stibnite antimony trisulfide, carbon substituting for antimony, Wyckoff 4c, CN = 5 (S), d$_{avg}$ = 2.70 Å by DFT-HSE06 -> distance from the C atom to its nearest neighbour, S (charge +1) 1.69 Å, displacement of the C atom from the lattice site (charge +1) 1.35 Å, distance from the C atom to its nearest neighbour, S (charge 0) 1.73 Å, displacement of the C atom from the lattice site (charge 0) 1.25 Å, distance from the C atom to its nearest neighbour, S (charge -1) 1.72 Å, displacement of the C atom from the lattice site (charge -1) 1.12 Å